Computed values

orthorhombic Ba2Cu5Si2 in Cmcm by r2SCAN meta-GGA => K0 61 GPa
Er3O4I in P4/mmm by r2SCAN meta-GGA => K0 73 GPa
Zr4Mn3Fe3Ni2 in P-6m2 by r2SCAN meta-GGA => K0 118 GPa
tetragonal ScZrN2 in P4/mmm by r2SCAN meta-GGA => K0 242 GPa